1. amorphous Co80B13Hf7: r2SCAN (remark: a learned potential made the glass) harmonic heat capacity at 500 K 0.389 J/(g K), harmonic heat capacity at 600 K 0.395 J/(g K)
2. amorphous Sb$_{30}$Te$_{24}$Se$_{46}$: r²SCAN+rVV10 (remark: a learned potential made the glass) harmonic heat capacity at 500 K 0.238 J/(g K), harmonic heat capacity at 600 K 0.239 J/(g K)
3. amorphous Si$_{0.75}$Al$_{0.25}$O$_{0.768}$N$_{0.738}$: r²SCAN+rVV10 (remark: a learned potential made the glass) harmonic heat capacity at 500 K 0.972 J/(g K), harmonic heat capacity at 600 K 1.04 J/(g K)
4. amorphous (B$_{2}$O$_{3}$)$_{0.345}$(Al$_{2}$O$_{3}$)$_{0.336}$(SiO$_{2}$)$_{0.319}$: r²SCAN+rVV10 (remark: a learned potential made the glass) harmonic heat capacity at 100 K 0.277 J/(g K), harmonic heat capacity at 150 K 0.441 J/(g K), harmonic heat capacity at 200 K 0.585 J/(g K), harmonic heat capacity at 250 K 0.708 J/(g K), harmonic heat capacity at 300 K 0.811 J/(g K), harmonic heat capacity at 400 K 0.969 J/(g K)
5. amorphous Si$_{48}$N$_{23}$H$_{29}$ (at.%, ρ = 2.464 g/cm³): r²SCAN+rVV10 (remark: a learned potential made the glass) harmonic heat capacity at 100 K 0.248 J/(g K), harmonic heat capacity at 150 K 0.416 J/(g K), harmonic heat capacity at 200 K 0.566 J/(g K), harmonic heat capacity at 250 K 0.696 J/(g K), harmonic heat capacity at 300 K 0.804 J/(g K), harmonic heat capacity at 400 K 0.964 J/(g K)
6. amorphous (SiO$_{2}$)$_{0.83}$(P$_{2}$O$_{5}$)$_{0.105}$(Li$_{2}$O)$_{0.064}$: r²SCAN+rVV10 (remark: a learned potential made the glass) harmonic heat capacity at 500 K 1.00 J/(g K), harmonic heat capacity at 600 K 1.07 J/(g K)
7. amorphous Ge$_{50}$Sb$_{20}$S$_{30}$ (at.%): r²SCAN+rVV10 (remark: a learned potential made the glass) harmonic heat capacity at 100 K 0.223 J/(g K), harmonic heat capacity at 150 K 0.277 J/(g K), harmonic heat capacity at 200 K 0.305 J/(g K), harmonic heat capacity at 250 K 0.321 J/(g K), harmonic heat capacity at 300 K 0.331 J/(g K), harmonic heat capacity at 400 K 0.341 J/(g K)
8. amorphous (HfO$_{2}$)$_{0.843}$(Y$_{2}$O$_{3}$)$_{0.081}$(ZrO$_{2}$)$_{0.076}$: r²SCAN+rVV10 (remark: a learned potential made the glass) harmonic heat capacity at 100 K 0.125 J/(g K), harmonic heat capacity at 150 K 0.186 J/(g K), harmonic heat capacity at 200 K 0.233 J/(g K), harmonic heat capacity at 250 K 0.269 J/(g K), harmonic heat capacity at 300 K 0.294 J/(g K), harmonic heat capacity at 400 K 0.327 J/(g K)
9. amorphous (TiO$_{2}$)$_{0.895}$(Sc$_{2}$O$_{3}$)$_{0.053}$(ZrO$_{2}$)$_{0.053}$: r²SCAN+rVV10 (remark: a learned potential made the glass) harmonic heat capacity at 500 K 0.800 J/(g K), harmonic heat capacity at 600 K 0.830 J/(g K)
10. amorphous (HfO$_{2}$)$_{0.615}$(SiO$_{2}$)$_{0.286}$(La$_{2}$O$_{3}$)$_{0.099}$: r²SCAN+rVV10 (remark: a learned potential made the glass) harmonic heat capacity at 100 K 0.139 J/(g K), harmonic heat capacity at 150 K 0.204 J/(g K), harmonic heat capacity at 200 K 0.255 J/(g K), harmonic heat capacity at 250 K 0.294 J/(g K), harmonic heat capacity at 300 K 0.324 J/(g K), harmonic heat capacity at 400 K 0.364 J/(g K)
11. amorphous Zr55Si37La8 oxynitride with 21% N: r²SCAN+rVV10 (remark: a learned potential made the glass) harmonic heat capacity at 500 K 0.595 J/(g K), harmonic heat capacity at 600 K 0.622 J/(g K)
12. amorphous Zr$_{79}$Nb$_{21}$: r2SCAN (remark: a learned potential made the glass; some cells are partly ordered) harmonic heat capacity at 500 K 0.269 J/(g K), harmonic heat capacity at 600 K 0.270 J/(g K)
13. amorphous Hf83Al17 oxynitride with 5% N: r²SCAN+rVV10 (remark: a learned potential made the glass) harmonic heat capacity at 100 K 0.119 J/(g K), harmonic heat capacity at 150 K 0.178 J/(g K), harmonic heat capacity at 200 K 0.226 J/(g K), harmonic heat capacity at 250 K 0.263 J/(g K), harmonic heat capacity at 300 K 0.291 J/(g K), harmonic heat capacity at 400 K 0.326 J/(g K)
14. amorphous (Al$_{2}$O$_{3}$)$_{0.439}$(SiO$_{2}$)$_{0.561}$: r²SCAN+rVV10 (remark: a learned potential made the glass) harmonic heat capacity at 500 K 0.997 J/(g K), harmonic heat capacity at 600 K 1.06 J/(g K)
15. amorphous (HfO$_{2}$)$_{0.52}$(BaO)$_{0.48}$: r²SCAN+rVV10 (remark: a learned potential made the glass) harmonic heat capacity at 500 K 0.316 J/(g K), harmonic heat capacity at 600 K 0.324 J/(g K)
16. amorphous (SnO$_{2}$)$_{0.52}$(ZnO)$_{0.324}$(Ga$_{2}$O$_{3}$)$_{0.11}$(In$_{2}$O$_{3}$)$_{0.046}$: r²SCAN+rVV10 (remark: a learned potential made the glass) harmonic heat capacity at 100 K 0.180 J/(g K), harmonic heat capacity at 150 K 0.264 J/(g K), harmonic heat capacity at 200 K 0.329 J/(g K), harmonic heat capacity at 250 K 0.378 J/(g K), harmonic heat capacity at 300 K 0.413 J/(g K), harmonic heat capacity at 400 K 0.458 J/(g K)
17. amorphous As$_{14}$Te$_{27}$Se$_{59}$: r²SCAN+rVV10 (remark: a learned potential made the glass) harmonic heat capacity at 100 K 0.207 J/(g K), harmonic heat capacity at 150 K 0.237 J/(g K), harmonic heat capacity at 200 K 0.251 J/(g K), harmonic heat capacity at 250 K 0.258 J/(g K), harmonic heat capacity at 300 K 0.262 J/(g K), harmonic heat capacity at 400 K 0.266 J/(g K)
18. amorphous Ta54Ti36Si10 oxide: r²SCAN+rVV10 (remark: a learned potential made the glass) harmonic heat capacity at 100 K 0.150 J/(g K), harmonic heat capacity at 150 K 0.230 J/(g K), harmonic heat capacity at 200 K 0.294 J/(g K), harmonic heat capacity at 250 K 0.343 J/(g K), harmonic heat capacity at 300 K 0.380 J/(g K), harmonic heat capacity at 400 K 0.429 J/(g K)
19. amorphous Si37La36Hf27 oxide: r²SCAN+rVV10 (remark: a learned potential made the glass) harmonic heat capacity at 100 K 0.163 J/(g K), harmonic heat capacity at 150 K 0.236 J/(g K), harmonic heat capacity at 200 K 0.292 J/(g K), harmonic heat capacity at 250 K 0.335 J/(g K), harmonic heat capacity at 300 K 0.368 J/(g K), harmonic heat capacity at 400 K 0.413 J/(g K)
20. amorphous Al52Hf38Si10 oxynitride with 50% N: r²SCAN+rVV10 (remark: a learned potential made the glass) harmonic heat capacity at 500 K 0.479 J/(g K), harmonic heat capacity at 600 K 0.502 J/(g K)
21. amorphous Fe$_{30}$Ni$_{30}$Co$_{28}$Zr$_{12}$: r2SCAN (remark: a learned potential made the glass) harmonic heat capacity at 100 K 0.235 J/(g K), harmonic heat capacity at 150 K 0.309 J/(g K), harmonic heat capacity at 200 K 0.345 J/(g K), harmonic heat capacity at 250 K 0.364 J/(g K), harmonic heat capacity at 300 K 0.376 J/(g K), harmonic heat capacity at 400 K 0.387 J/(g K)
22. amorphous As$_{27}$S$_{73}$: r²SCAN+rVV10 (remark: a learned potential made the glass) harmonic heat capacity at 100 K 0.313 J/(g K), harmonic heat capacity at 150 K 0.400 J/(g K), harmonic heat capacity at 200 K 0.455 J/(g K), harmonic heat capacity at 250 K 0.489 J/(g K), harmonic heat capacity at 300 K 0.511 J/(g K), harmonic heat capacity at 400 K 0.535 J/(g K)
23. amorphous Ta62Nb24La14 oxide: r²SCAN+rVV10 (remark: a learned potential made the glass) harmonic heat capacity at 500 K 0.386 J/(g K), harmonic heat capacity at 600 K 0.400 J/(g K)
24. amorphous (GeO$_{2}$)$_{0.1}$(TeO$_{2}$)$_{0.9}$: r²SCAN+rVV10 (remark: a learned potential made the glass) harmonic heat capacity at 100 K 0.184 J/(g K), harmonic heat capacity at 150 K 0.256 J/(g K), harmonic heat capacity at 200 K 0.309 J/(g K), harmonic heat capacity at 250 K 0.349 J/(g K), harmonic heat capacity at 300 K 0.378 J/(g K), harmonic heat capacity at 400 K 0.416 J/(g K)
25. amorphous (ZrO$_{2}$)$_{0.671}$(HfO$_{2}$)$_{0.173}$(Sc$_{2}$O$_{3}$)$_{0.081}$(Ta$_{2}$O$_{5}$)$_{0.075}$: r²SCAN+rVV10 (remark: a learned potential made the glass) harmonic heat capacity at 100 K 0.156 J/(g K), harmonic heat capacity at 150 K 0.243 J/(g K), harmonic heat capacity at 200 K 0.312 J/(g K), harmonic heat capacity at 250 K 0.362 J/(g K), harmonic heat capacity at 300 K 0.399 J/(g K), harmonic heat capacity at 400 K 0.445 J/(g K)
26. amorphous N36C35Si29 at 2.783 g/cm³: r²SCAN+rVV10 (remark: a learned potential made the glass) harmonic heat capacity at 500 K 1.05 J/(g K), harmonic heat capacity at 600 K 1.14 J/(g K)
27. amorphous (ZrO$_{2}$)$_{0.586}$(La$_{2}$O$_{3}$)$_{0.149}$(TiO$_{2}$)$_{0.138}$(SiO$_{2}$)$_{0.126}$: r²SCAN+rVV10 (remark: a learned potential made the glass) harmonic heat capacity at 100 K 0.184 J/(g K), harmonic heat capacity at 150 K 0.279 J/(g K), harmonic heat capacity at 200 K 0.351 J/(g K), harmonic heat capacity at 250 K 0.405 J/(g K), harmonic heat capacity at 300 K 0.444 J/(g K), harmonic heat capacity at 400 K 0.494 J/(g K)
28. amorphous Fe$_{76}$B$_{9}$P$_{15}$: r2SCAN (remark: a learned potential made the glass) harmonic heat capacity at 500 K 0.494 J/(g K), harmonic heat capacity at 600 K 0.502 J/(g K)
29. amorphous As40Ge30Se30: r²SCAN+rVV10 (remark: a learned potential made the glass) harmonic heat capacity at 500 K 0.324 J/(g K), harmonic heat capacity at 600 K 0.326 J/(g K)
30. amorphous (Nb$_{2}$O$_{5}$)$_{0.439}$(SiO$_{2}$)$_{0.561}$: r²SCAN+rVV10 (remark: a learned potential made the glass; the cells have voids) harmonic heat capacity at 100 K 0.217 J/(g K), harmonic heat capacity at 150 K 0.327 J/(g K), harmonic heat capacity at 200 K 0.414 J/(g K), harmonic heat capacity at 250 K 0.484 J/(g K), harmonic heat capacity at 300 K 0.538 J/(g K), harmonic heat capacity at 400 K 0.615 J/(g K)
31. amorphous Ga$_{23}$Sb$_{30}$Te$_{47}$: r²SCAN+rVV10 (remark: a learned potential made the glass) harmonic heat capacity at 500 K 0.219 J/(g K), harmonic heat capacity at 600 K 0.220 J/(g K)
32. amorphous (SnO$_{2}$)$_{0.857}$(Ga$_{2}$O$_{3}$)$_{0.091}$(In$_{2}$O$_{3}$)$_{0.051}$: r²SCAN+rVV10 (remark: a learned potential made the glass) harmonic heat capacity at 500 K 0.454 J/(g K), harmonic heat capacity at 600 K 0.470 J/(g K)